First-principles data

- MoZrN2 (space group P-6m2, #187), P-on-N substitution (PN) (next to 3 Mo and 2 Zr), 1 in 16: HSE density of states within about 0.4 eV of the Fermi energy 0.283 states/eV per atom
- Bi3Pt2Mg8 (space group Cmmm, #65), neutral Mg-on-Pt antisite (MgPt), 26-atom cell: r²SCAN density of states within about 0.4 eV of the Fermi energy 0.337 states/eV per atom